According to TPSS, a Bi-on-Nb substitution in Ti2NbN3 (space group I4/mmm) (1 in every 5 substituted) has a DOS within ~0.4 eV of EF of 0.445 states/eV per atom. According to GGA-PBE, ordered Sn0.375Si0.125Ge0.5 (space group P-43m) has a DOS within ~0.4 eV of EF of 0.070 states/eV per atom, a Voigt–Reuss–Hill shear modulus of 33.16 GPa, an isotropic Young's modulus in the Voigt–Reuss–Hill (VRH) scheme of 81.62 GPa and an E_mix (ref. SnGe and SiGe, both F-43m) of 32.11 meV atom⁻¹.